The reaction O-H* + Ru(chd)(CO)3 → O-Ru(CO)3(chd·H)* (Ru(chd)(CO)3 = tricarbonyl(1,3-cyclohexadiene)ruthenium) at a full inhibitor layer of acetic acid (bound by AcOH + OH* → C2H3O2* + H2O; 0.7 per nm²) on methylated amorphous SiO2 (a model of SiOCH), with 2.8 Si-CH3 and 1.4 OH per nm² (1.45 nm² cell, gas at 10 Pa) was studied in transition-state theory on optB88-vdW//r2SCAN+rVV10 (remark: not checked against measurements; a higher saddle may lie on the way; an unconfirmed saddle; one patch of a glass that a learned potential made; the product can fall back, so it assumes a further step that takes 1 s; the slab may have a lower form; with estimated vibrations), where its log10(net TOF / s⁻¹) at 150 °C, without competing reactions equals -36.5, its log10(net TOF / s⁻¹) at 250 °C, without competing reactions equals -32.5 and its log10(net TOF / s⁻¹) at 350 °C, without competing reactions equals -29.8.
A Ga atom (bonded to 4 O at 1.83 to 1.86 Å) in melt-quenched amorphous InGaZnO₄ (quench rate 270 K/ps) (defect-free, melt-quenched sample 8) was studied in r2SCAN with semicore states (remark: such values missed their lab check; a learned potential made the glass), where its C_Q(⁷¹Ga) equals -20.8 MHz.
Within B2GP-PLYP-D3(BJ)//ωB97X-D3(BJ), the reaction Si(GeH₃)Cl₃(g) + e⁻ → SiCl₃(g) + GeH₃⁻(g) (remark: not checked against measurements) is found to have an Eth (thermochemical, 0 K) of 1.67 eV.
the reaction Ir(MeCp)(cod)* → Ir(cod)* + (MeCp)* on Ir(111) precovered with 0.6 (MeCp) per nm² (1.61 nm² cell, cod: 1,5-cyclooctadiene) was studied in harmonic transition-state theory on rev-vdW-DF2 (remark: this method missed its lab check on clean surfaces' barriers; any barrier to entering the layer is left out; the saddle is mainly another motion than the bond's breaking; may be too fast, as any rise to the separated fragments isn't counted), where its log10 of the reactive sticking coefficient at 300 °C, neglecting site blocking by the layer equals -3.2.
Within rev-vdW-DF2, the band of the skeletal bend at CH bonded to two C (mixed with the skeletal bend at C bonded to three C; one mode per cell) at the reacting site after the step O-H* + Hf(MeCp)2Me(OMe) → O-Hf(MeCp)2(OMe)* + CH4 on hydroxylated α-Al2O3(0001), with 15.3 bridging OH per nm² (1.4 nm² cell) (remark: not checked against measurements; the product may have lower forms) is found to have a surface-normal component of the infrared intensity per cell of 1.3 km/mol.
Within ωB97M-V//PBE0-D3(BJ), the gas-phase reaction EtCpH → cyclo[C(CHCH3)CHCHCHCH] + H2 (EtCpH: 1-ethylcyclopentadiene) (remark: this method missed its lab check on main-group barriers) is found to have a one-step enthalpy of activation, 298 K of 410.7 kJ/mol.
Within r2SCAN meta-GGA, the Frank partial of vacancy type in Ge (Fd3̄m) (Burgers vector 1/3⟨111⟩, line along ⟨110⟩, fault plane (111), core structure: 5/7 ring, with every atom fourfold, dipole array with cores 17 Å apart) (remark: the same calculation in HSE06 missed its lab check; the cell has little or no gap, so it may not be converged; bands overlap or are partly filled) is found to have an E_HOMO − E_VBM(bulk), with bulk Eg = 0.34 eV of 0.03 eV and an energy of the lowest empty state with respect to the top of the bulk valence band, at a bulk energy gap of 0.34 eV of 0.02 eV.
A vacant N site (Va_N) in β-Si₃N₄ (P6₃/m) (charge +2, spin 1/2, on the N site with 3 Si at a mean 1.73 Å, about Cs symmetry, nucleus: Si with 3 N at 1.68 Å, with the most spin) was studied in HSE06 hybrid DFT (remark: this charge is never the stable one), where its Voronoi spin population of the atom equals 0.214 electrons, its Ns↑ − Ns↓ in the atom's PAW sphere equals 0.011 electrons, its p-projected spin magnetization within the atom's PAW sphere equals 0.037 electrons and its d-orbital spin population in the atom's PAW sphere equals 0.011 electrons.
An O atom (neighbours Ga at 1.81 Å (which has 5 O), Ga at 1.83 Å (3 O), Zn at 2.04 Å (5 O); 2.73 Å from the defect) at an O vacancy (charge +1; the missing O was bonded to 1 In and 2 Ga; nearest metals Ga at 1.6 Å, Ga at 2.0 Å, In at 2.5 Å, Zn at 3.4 Å and Zn at 3.5 Å) in a-InGaZnO (In:Ga:Zn = 2:1:2) was studied in LAK on r2SCAN geometries (remark: a learned potential made the glass; the structure isn't a minimum in HSE06; it may ionize in a larger cell; this form is never the stable one in HSE06), where its Ns↑ − Ns↓ in the atom's PAW sphere equals 0.006 electrons and its p-projected spin density integrated over the atomic PAW sphere equals 0.054 electrons.
the protolytic elimination of HI from TiI₄ + N₂H₄ to form Ti(NH₂NH)I₃ in the gas phase was studied in transition-state theory with Eckart tunneling on CCSD(T)//ωB97X-D3(BJ) (remark: the same calculation in ωB97M-V missed its lab check on rates; overstated, as the saddle lies below the reactants; its basis overbinds saddles with such heavy atoms, so the barrier is probably too low), where its log₁₀[k∞(100 °C)/(cm³ molec⁻¹ s⁻¹)] equals -12.8, its log₁₀[k∞(200 °C)/(cm³ molec⁻¹ s⁻¹)] equals -13.2, its log₁₀[k∞(300 °C)/(cm³ molec⁻¹ s⁻¹)] equals -13.3 and its log₁₀[k∞(400 °C)/(cm³ molec⁻¹ s⁻¹)] equals -13.5.
Within DD-PBE0 on r2SCAN geometries, one extra Li atom in porous carbon-doped silicon oxide (SiCOH) with two methyl groups for each three Si (net charge +1, mean of the cells) (remark: not checked against measurements; the glass is a bond-switching model) is found to have a barrier for 10 Å migration out of its deepest site of 0.68 eV.
The reaction Hf(NEtMe)4 → Hf(NEtMe)3* + NEtMe* (Hf(NEtMe)4 = tetrakis(ethylmethylamido)hafnium) at a full inhibitor layer of acetylacetone (enol) (bound by Hacac → C5H7O2* + ½ H2; 2.5 per nm²) on pristine Ru(0001) (1.57 nm² of surface per supercell) was studied in r2SCAN+rVV10 (remark: the inhibitors move aside, over an unknown barrier), where its QTAIM charge of the reacting Ru atom at the transition state equals 0.16 e, its QTAIM charge of the reacting Hf atom at the transition state equals 2.48 e and its QTAIM charge of the reacting N atom at the transition state equals -1.11 e.
A Ru atom (bonded to 7 C) of intact adsorbed tricarbonyl(1,3-cyclohexadiene)ruthenium on Mo(110) with one threefold-site O atom per two top-layer Mo atoms (2×1 periodicity) (coverage = 0.89/nm2) was studied in r2SCAN ΔSCF on r2SCAN+rVV10 geometries (remark: not checked against measurements; at best metastable, as a reacted form is lower; less sure for a transition metal in a compound), where its core-level Ru 3d5/2 binding-energy shift (relative to Ru bonded to 7 C in gaseous Ru(chd)(CO)3, after adding the adsorbate-free surface's work function) equals -1.62 eV, its initial-state part of the Ru 3d5/2 shift (relative to Ru bonded to 7 C in gaseous Ru(chd)(CO)3, after adding the adsorbate-free surface's work function) equals 0.93 eV and its final-state (screening) part of the Ru 3d5/2 shift (relative to Ru bonded to 7 C in gaseous Ru(chd)(CO)3, after adding the adsorbate-free surface's work function) equals -2.55 eV.
The band of the O-H stretch of hydrogen-bonded OH bonded to two Hf (2 modes per cell) at the reacting site before the step O-H* + MoO2Cl2 → O-MoO2Cl* + HCl on hydroxylated m-HfO₂(1̄11) with 2.3 terminal and 2.3 bridging OH groups per nm² (computational cell 1.3 nm² in area) was studied in rev-vdW-DF2 (remark: such values missed their lab check in r2SCAN+rVV10), where its intensity-weighted mean harmonic frequency equals 2947 cm-1.
the gas-phase dissociative electron attachment e⁻ + Ge(OMe) → Ge + OCH3⁻ was studied in B2GP-PLYP-D3(BJ)//ωB97X-D3(BJ) (remark: not checked against measurements; an atom's spin-orbit lowering may be too small), where its Eth (thermochemical, 0 K) equals 2.24 eV.
the elementary step MoF₆* + SiCl₃* → MoF₅* + SiCl₃F* on Si-terminated tetragonal MoSi₂(112) was studied in RPBE//rev-vdW-DF2 (remark: the path may rise further; only an estimate, as no saddle converged; further bonds break past the saddle), where its activation energy Ea (reference: reactants adsorbed separately) equals 1.29 eV.
Within r2SCAN+rVV10//rev-vdW-DF2, the reaction Ti(CH3CH(CH3)O)4(g) + Si2Cl6(g) + H2(g) → TiSi2(s) + 4 CH3C(CH3)O(g) + 6 HCl(g) (remark: this method missed its lab check, putting depositions too far uphill) is found to have a reaction energy without zero-point or thermal corrections of 10.73 eV, a Gibbs free energy of reaction at 200 °C and 1 bar partial pressure of each gas of 4.83 eV, a Gibbs free energy of reaction at 300 °C and 1 bar partial pressure of each gas of 3.75 eV and a Gibbs free energy of reaction at 400 °C and 1 bar partial pressure of each gas of 2.67 eV.
Within r2SCAN+rVV10 on rescaled PBEsol geometries, the solute W on the (111) surface of Cu (Fm3̄m) (unreconstructed vicinal (557) surface, A-type steps, terrace width 12.4 Å, one W per 7.6 Å of step length, relative to W substituting for a surface Cu atom at the terrace center) (remark: not checked against measurements) is found to have an E_site (solute replacing Cu at the step edge) of 0.63 eV, a substitutional site energy at a surface-layer Cu position at the step bottom of -0.28 eV, a site energy of the solute adsorbed at the step, with a bulk reservoir for the extra copper atom of 1.31 eV and an E_site (solute adatom on the terrace, μ_Cu = E_bulk per atom) of 2.44 eV.
Within scalar-relativistic r2SCAN, a two-atom system of uncharged Co and Ta in free space (in the lowest electronic state located) is found to have an E(next) − E(lowest) for the electron configurations found at R = 0.3 Å of 0.17 eV, an E(next) − E(lowest) for the electron configurations found at R = 0.4 Å of 0.61 eV, an E(next) − E(lowest) for the electron configurations found at R = 0.45 Å of 0.51 eV, an E(next) − E(lowest) for the electron configurations found at R = 0.5 Å of 0.61 eV, an E(next) − E(lowest) for the electron configurations found at R = 0.7 Å of 0.09 eV and an E(next) − E(lowest) for the electron configurations found at R = 0.8 Å of 0.60 eV.
Within PBE0-D3(BJ)/SMD//B3LYP-D4, the Hf-N bond-breaking reaction in wet etching of an oxidized hafnium nitride surface (modeled as the cluster Hf(OH)₃-NH₂) by aqueous HCl (with 3 extra waters treated explicitly, 1 mol L⁻¹ preassembled etchant, metal first coordinates the incoming group) (remark: this method missed its lab check; the metal has fewer neighbors than in many solids, so may react far more easily than its film; the metal may hold too few waters; ωB97M-V's barriers on metals are below measured ones) is found to have a Gibbs energy of activation at 25 °C taken as the largest increase from the reactants or any preceding minimum of 57.8 kJ/mol and a lg(k/s⁻¹) per bond from Eyring theory at 25 °C and c(preassociated etchant) = 1 mol/L of 2.7.
MoO2Cl2 adsorbed on TiN(111) capped by 1 ML O in the next-layer N positions, with one in three O bearing H (0.93 nm² of surface per supercell) was studied in transition-state theory on rev-vdW-DF2//r2SCAN+rVV10 (remark: not checked against measurements; crowded by its periodic images; the adsorbed molecule is an ion), where its Arrhenius activation energy of molecular desorption at 250 °C equals 0.98 eV, its log10 of the rate constant for non-dissociative desorption in s⁻¹ at 150 °C equals 5.8, its log10 of the rate constant for non-dissociative desorption in s⁻¹ at 250 °C equals 8.1, its log10 of the rate constant for non-dissociative desorption in s⁻¹ at 350 °C equals 9.6 and its log10 of the rate constant for non-dissociative desorption in s⁻¹ at 450 °C equals 10.6.
Within HSE06 hybrid DFT, Al on In's site in zinc-blende InSb (F-43m) (with the pure elements as reservoirs) (remark: an unsure finite-size correction; not checked against measurements) is found to have an energy of defect formation with the Fermi level at the gap centre of -0.10 eV, a favored charge state for the Fermi level at the gap center of 0.00 e and a ΔEf(q = 0) with the Fermi energy at the VBM of -0.10 eV.
The reaction O-H* + ZrCp(NMe2)3 → O-Zr(C5H5)(NMe2)2* + HNMe2 (first ligand exchange) on m-ZrO₂(001) surface hydroxylated with 7.5 bridge-bonded OH per nm² (slab model with a 1.07 nm² lateral cell) was studied in rev-vdW-DF2//r2SCAN+rVV10 (remark: r2SCAN+rVV10 missed its lab check on barriers; includes a rearrangement after desorption), where its overall barrier height, largest energy difference between any state and a later, higher one, counting desorption equals 0.10 eV.
Within r2SCAN meta-GGA, A15 V₃Sb is found to have a unit-cell edge length a of 4.905 Å. In the lab, V3Sb (Pm-3n) shows a = 4.92 Å (Cr3Si type (A15)).